First-principles data

| Formula | Symmetry | Case | Method | Remark | Result |
|---|---|---|---|---|---|
| MgO (magnesium oxide) | - | B substitutional on Mg complexed with a B substitutional on Mg (BMg–BMg), charge -1, spin 1/2, about C2v symmetry, nucleus: Mg with 6 O at 1.91 to 2.14 Å, 4.4 Å from the atom with the most spin, mean of 2 alike | PBEsol on HSE06 geometries | - | ²⁵Mg nuclear quadrupole coupling constant -13.6 MHz; Voronoi spin population of the atom 0.008 electrons |
| C | Fd-3m | Mg on C's site next to interstitial H, charge 0, spin 1/2, about Cs symmetry, nucleus: Mg with 1 H at 1.56 Å and 10 C at 1.80 to 2.49 Å, part of the defect, 1.8 Å from the atom with the most spin | DFT-HSE06 | the sign means little, as η is near 1 | ²⁵Mg nuclear quadrupole coupling constant -29.9 MHz; EFG asymmetry parameter η 0.95 |
| BN | F-43m | Mg substitutional on B complexed with a C substitutional on B (MgB–CB), charge -1, spin 1/2, about C1 symmetry, nucleus: Mg with 4 N at 1.82 to 1.84 Å, part of the defect, 2.61 Å from the atom with the most spin | DD-PBE0 on HSE06 geometries | this charge is never the stable one | ²⁵Mg nuclear quadrupole coupling constant -4.46 MHz; Voronoi spin population of the atom 0.005 electrons |
| β-N4Si3 | - | O in an interstitial position complexed with a Mg substitutional on Si (O(i)–Mg(Si)), charge -1, spin 1/2, about Cs symmetry, nucleus: Mg with 4 N at 1.91 to 2.22 Å and 1 O at 2.25 Å, part of the defect, 2.25 Å from the atom with the most spin | PBEsol on HSE06 geometries | - | ²⁵Mg nuclear quadrupole coupling constant 25.5 MHz; Voronoi spin population of the atom 0.011 electrons |
| α-Al2O3 | R-3c | Mg substitutional on Al complexed with a Mg substitutional on Al (MgAl–MgAl), charge 0, spin 1, about Ci symmetry, nucleus: Mg with 6 O at 1.90 to 2.25 Å, part of the defect, 2.01 Å from the atom with the most spin, mean of 2 alike | DFT-HSE06 | - | ²⁵Mg nuclear quadrupole coupling constant -7.94 MHz; EFG asymmetry parameter η 0.28; Voronoi spin population of the atom 0.003 electrons; s-orbital spin population in the atom's PAW sphere -0.002 electrons; site-projected net spin of p character (PAW sphere) -0.001 electrons; integrated d spin density inside the atomic PAW sphere 0.001 electrons |